First-principles data

Q: What does r²SCAN+rVV10 give for dual cation-doped m-HfO2 (P21/c) with La on 6.25% and Si on 3.12% of cation sites and charge-compensating vacancies on 1.56% of O sites (stress-free, Hf29La2SiO63 SQS supercell, one configuration)?
A: The density is 9.594 g/cm³ and the effective polar phonon frequency is 327 cm-1.

Task: estimate the rev-vdW-DF2//r²SCAN+rVV10 result for AlMe2Cl adsorbed on bare bixbyite In2O3(111) (coverage 0.56 per nm², intact) (remark: not checked against measurements).
Answer: adsorption energy (against half a free [AlMe2Cl]2 molecule) -2.04 eV

Q: What does DFT-HSE06 give for Se on O's site in wurtzite ZnO (P63mc) (charge +1, spin 1/2, about C1 symmetry, nucleus: Zn with 3 O at 1.93 to 1.95 Å and 1 Se at 2.39 Å, 2.39 Å from the atom with the most spin) (remark: the isotropic part lacks core polarization)?
A: The principal ⁶⁷Zn hyperfine value (smallest in size) is -9.81 MHz, the principal ⁶⁷Zn hyperfine value (middle in size) is -16.4 MHz and the principal ⁶⁷Zn hyperfine value (largest in size) is -19.4 MHz.

Q: What does r²SCAN on r²SCAN+rVV10 geometries give for a C atom (in C4F5; bonded to 2 C and F) of reacted hexafluorobutadiene (split into C4F5 (on Si) and F (on Si)) on hydrogen-passivated Si(100)-2×1 surface with a single H on every dimer atom (surface coverage 0.85 nm⁻²) (remark: other products may be lower)?
A: The Bader charge of C (ground state) is 0.78 e, the Bader charge of C (with the core hole, counting its charge) is -0.54 e and the adsorbate's gain of Bader electrons with the core hole (which overstates the charge transfer) is 0.18.

Q: What does harmonic transition-state theory on RPBE//rev-vdW-DF2 give for the reaction NH* + O* → OH* + N* on Si-terminated hexagonal MoSi2(10-11)?
A: The log10 of the forward rate constant in s⁻¹ (200 °C, per site at unit coverages) is 3.0, the log10 of the forward rate constant in s⁻¹ (300 °C, per site at unit coverages) is 4.8, the log10 of the forward rate constant in s⁻¹ (400 °C, per site at unit coverages) is 6.0 and the log10 of the backward rate constant in s⁻¹ (300 °C, per site at unit coverages) is 12.3.

Q: What does r²SCAN+rVV10 give for the reaction GaH* + F* + H2(g) → GaH2* + HF(g) at a top Ga atom (originally bonded to 3 F and 2 O) on fluorinated beta-Ga2O3(010), 11.6 F/nm² (lateral cell area of 1.37 nm²) (remark: not checked against measurements; a state may be metastable; the surface is metastable, as it has a lower form)?
A: The reaction energy of the ligand's uptake is 1.59 eV.

Task: estimate the DFT-r2SCAN result for N on O's site in amorphous InGaZnO4 (at an O site originally bonded to In at 2.05 Å, In at 2.06 Å, In at 2.12 Å, Fermi level at the conduction band minimum, against ½N2 and ½O2) (remark: a learned potential made the glass; not checked against measurements, and a related check on crystals missed; one site in one model; includes a lasting rearrangement of the glass).
Answer: formation energy (charge +1) 5.78 eV

Task: estimate the ωB97X-D3(BJ) result for gaseous GaOF⁻ (doublet, anion of: fluorooxogallium).
Answer: zero-point energy 0.090 eV

Q: What does PBEsol ΔSCF on r²SCAN+rVV10 geometries give for a C atom (bonded to H, 2 C and Hf; one of 5 alike) of intact adsorbed HfCp(NMe2)3 on pristine (-111) facet of m-ZrO2 (surface coverage 0.75 nm⁻²) (remark: not checked against measurements)?
A: The core-level C 1s binding-energy shift (relative to C bonded to H, 2 C and Hf in gaseous HfCp(NMe2)3) is -0.42 eV.

Task: estimate the r²SCAN+rVV10 result for silicon-doped HfO2 in the polar Pca2_1 phase, Si on 6.25% of cation sites ((001) film, 0% biaxial strain, one Hf30Si2O64 SQS).
Answer: density 10.130 g/cm³ and effective polar phonon frequency 292 cm-1

Task: estimate the ωB97M-V//r²SCAN+rVV10 result for HF adsorbed on AlN(0001), with OH on three in four of the top Al atoms and H2O on the rest (coverage 1.00 per nm², reacted: split into F (unbound) and H (on O), 1 F-H bond opened) (remark: not checked against measurements; the slab has an unscreened polarization field; the surface is metastable, as it has a lower form; other products may be lower).
Answer: reactive adsorption energy from the gas (negative if exothermic) -0.76 eV

Q: What does HSE06-D3(BJ)//r²SCAN+rVV10 give for the etch step (*Si)2(*SiH)GeF + HF(g) → (*Si)2GeF2 + *SiH2 (HF breaking the Ge-Si dimer bond) on Si0.5Ge0.5(100)-(2×1) with its dimer atoms each bearing one H (Ge site, starting bonds (Å): F 1.76, Si 2.40, Si 2.41, Si 2.45, cell 1.22 nm²) (remark: not checked against measurements; one random arrangement of the alloy)?
A: The adsorption energy before reaction (negative if bound) is -0.41 eV and the reaction energy (from the separated reactants to the product) is -0.57 eV.

Q: What does rev-vdW-DF2//r²SCAN+rVV10 give for the reaction Hf(OiPr)4 → C12H27HfO4* + H* (by C-H scission, on the surface's metal atoms; Hf(OiPr)4 = tetraisopropoxohafnium) on bare (100) face of TiN (lateral cell area: 1.78 nm²) (remark: not checked against measurements)?
A: The reaction energy (from the separated reactants to the adsorbed products) is -2.43 eV.

Task: estimate the r²SCAN + T-matrix and Boltzmann transport result for a K substitutional on Ga (K_Ga) in wurtzite gallium(III) nitride (P63mc, #186) (charge state -2, free-carrier scattering neglected, defect concentration 1 × 10²⁰ cm⁻³, directionally averaged) (remark: this method missed its lab check on dopants that give free carriers; the defect's scattering is probably a little low).
Answer: lattice thermal conductivity at 200 K 129 W/(m K), lattice thermal conductivity at 400 K 76.7 W/(m K) and lattice thermal conductivity at 600 K 57.3 W/(m K)

Task: estimate the r²SCAN+rVV10 result for the reaction Si-O + H2 → Si-H + H-O of one molecule with one Si-O bond in organosilicate glass (SiCOH) with CH2 as a quarter of its bridges (modelled as Si32C16O48H32) (at one 1.62 Å bond picked as typical, with the attacked Si bonded to 3 O and 1 C, and the leaving O to 2 Si at an angle of 138° to the bond, with the molecule beside it, before it reacts) (remark: the glass is a bond-switching model).
Answer: Bader charge of the attacked Si 3.15 e, Bader charge of the leaving O -1.64 e, Bader charge of the molecule's attacking H -0.01 e and Bader charge of the transferred H 0.01 e

Q: What does DFT-r2SCAN give for an In atom (neighbours O at 2.10, 2.11, 2.15, 2.27 and 2.34 Å; H at 1.89 Å; nearest metal Zn at 2.93 Å; 1.89 Å from the defect) at interstitial H (charge -1; as H on metal; nearest metals In at 1.9 Å, In at 1.9 Å, In at 2.4 Å, Zn at 2.7 Å and In at 3.0 Å) in amorphous In-Ga-Zn oxide (In:Ga:Zn = 10:1:1) (remark: not checked against measurements; a learned potential made the glass; usually not the lowest form at this charge; without the cell's charged background, about 0.2 eV higher per unit of positive charge; with the core hole its sign may differ)?
A: The initial-state In 1s binding-energy shift (relative to its element's mean in the defect-free film) is -0.32 eV and the initial-state In 1s binding-energy shift (relative to the same atom without the defect) is -0.12 eV.

Task: estimate the r²SCAN+rVV10//rev-vdW-DF2 result for Al* + TaF5* → AlF* + TaF4* on Al-terminated Al3Ta(110) (remark: this method puts whole depositions too far uphill).
Answer: reaction energy (each species adsorbed separately) 0.21 eV

Q: What does DFT-r2SCAN give for interstitial B in C (Fd-3m) (remark: the spin is unsure; a lower state may be missing; the guest may have taken a host atom's site; this charge state isn't settled)?
A: The local moment on the B atom (charge 0, in its PAW sphere) is -0.01 μB and the local moment on the B atom (charge -2, in its PAW sphere) is 0.02 μB.

Q: What does DFT-r2SCAN give for a Zn atom (bonded to 4 O; 3.26 Å from the defect) at an O vacancy holding one H (charge +1; as H on metal; the missing O was bonded to 2 In and 1 Ga; nearest metals In at 2.0 Å, In at 2.1 Å, Ga at 3.0 Å, In at 3.3 Å and Zn at 3.3 Å) in amorphous In-Ga-Zn oxide (In:Ga:Zn = 1:2:1) (remark: not checked against measurements; a learned potential made the glass; without the cell's charged background, about 0.2 eV higher per unit of positive charge; with the core hole its sign may differ)?
A: The initial-state Zn 1s binding-energy shift (relative to its element's mean in the defect-free film) is -0.21 eV and the initial-state Zn 1s binding-energy shift (relative to the same atom without the defect) is 0.00 eV.

Task: estimate the HSE06-D3(BJ) on r²SCAN+rVV10 geometries result for one He atom on free-standing monolayer 1H-MoS2 with two neighbouring S vacancies in the upper face (in its physisorption well on the upper side).
Answer: computed gap between the filled and empty levels at Γ (in a periodic sheet of 79 atoms) 1.47 eV

Task: estimate the DFT-r2SCAN result for an In atom (bonded to 6 O; 3.62 Å from the defect) at interstitial H (charge -1; as H on metal; nearest metals Zn at 1.7 Å, Ga at 1.7 Å, Zn at 2.9 Å, Zn at 3.0 Å and In at 3.3 Å) in amorphous In-Ga-Zn oxide (In:Ga:Zn = 1:1:2) (remark: not checked against measurements; a learned potential made the glass; usually not the lowest form at this charge; includes a lasting rearrangement of the glass; without the cell's charged background, about 0.2 eV higher per unit of positive charge; with the core hole its sign may differ).
Answer: initial-state In 1s binding-energy shift (relative to its element's mean in the defect-free film) -0.14 eV and initial-state In 1s binding-energy shift (relative to the same atom without the defect) -0.20 eV

Task: estimate the DFT-r2SCAN result for a Pd substitutional on Si (Pd_Si) in α-quartz silicon dioxide (μ_tot(q = +1) = 1 μB, μ_tot(q = 0) = 2 μB) (remark: the spin is unsure; a lower state was found).
Answer: mass-weighted displacement ΔQ between the charge states (+1/0) 3.26 amu^½ Å and largest displacement of an atom between the charge states (+1/0) 0.29 Å

Q: What does ωB97X-D3(BJ) give for gaseous TiCl(NH2)3⁺ (doublet, cation of: triamidochlorotitanium)?
A: The largest N-Ti-N angle is 113 degrees.

Task: estimate the HSE06 ΔSCF on r²SCAN+rVV10 geometries result for a surface Si atom (bonded to 3 N, and to N of the adsorbate; 1.3 Å below the adsorbate-free surface's top heavy atom) beside intact adsorbed Mo(NMe2)4 on amorphous Si3N4 with 4.3 NH2 and 4.3 NH per nm² (coverage 0.86 per nm²) (remark: its lab check passed, but had no case like this; one small patch, and a learned potential made the glass; the surface is metastable, as it has a lower form; partly dissociated, with a bond stretched by over 18%; a bond of the surface opens).
Answer: core-level Si 2p3/2 binding energy (from the vacuum level of the adsorbate-free surface, calibrated to one measured line) 106.11 eV and core-level Si 2p3/2 binding-energy shift (relative to the substrate's own line) 0.84 eV